Simulation summary

compound; system; theory; remark; result
hydroxylated monoclinic ZrO2(-111), with 4.5 bridging OH per nm²; "reaction O-[C4H12NSi]* + Hf(NMe2)4 → O-Hf(NMe2)3* + [C4H12NSi]NMe2* (Hf(NMe2)4 = tetrakis(dimethylamido)hafnium) at a full inhibitor layer of bis(dimethylamino)dimethylsilane (bound by SiMe2(NMe2)2 + H* → SiC4H12N* + C2H7N; 2.3 per nm²), less one molecule per cell,, 1.33 nm² cell"; r2SCAN+rVV10; an unconfirmed saddle; "reacting Si-N distance at the transition state 1.89 Å; reacting Hf-O distance at the transition state 2.13 Å; reacting Si-O distance at the transition state 2.29 Å; reacting Hf-N distance at the transition state 2.37 Å"
amorphous HfO2 with 6.7 OH per nm²; "reaction O-[C5H13O2Si]* + HfCp(NMe2)3 → O-Hf(C5H5)(NMe2)2* + [C5H13O2Si]NMe2* (HfCp(NMe2)3 = (cyclopentadienyl)tris(dimethylamido)hafnium) at a full inhibitor layer of trimethoxy(propyl)silane (bound by Si(nPr)(OMe)3 + H* → SiC5H13O2* + CH4O; 2.5 per nm²), less one molecule per cell,, 1.19 nm² cell"; r2SCAN+rVV10; "an unconfirmed saddle; one patch of a glass that a learned potential made"; "reacting Si-N distance at the transition state 1.75 Å; reacting Hf-O distance at the transition state 2.02 Å; reacting Si-O distance at the transition state 2.06 Å; reacting Hf-N distance at the transition state 3.68 Å"
a-Al2O3 with an OH site density of 7.2 sites/nm²; "reaction O-[C4H12NSi]* + Mo(NtBu)2(NMe2)2 → O-Mo(NtBu)2(NMe2)* + [C4H12NSi]NMe2 (Mo(NtBu)2(NMe2)2 = bis(tert-butylimido)bis(dimethylamido)molybdenum) at a full inhibitor layer of bis(dimethylamino)dimethylsilane (bound by SiMe2(NMe2)2 + H* → SiC4H12N* + C2H7N; 1.8 per nm²), less one molecule per cell,, 1.11 nm² cell"; r2SCAN+rVV10; "an unconfirmed saddle; one patch of a glass that a learned potential made; other bonds change too; the slab has a lower form"; "reacting Si-N distance at the transition state 1.81 Å; reacting Mo-O distance at the transition state 1.97 Å; reacting Si-O distance at the transition state 2.49 Å; reacting Mo-N distance at the transition state 2.35 Å"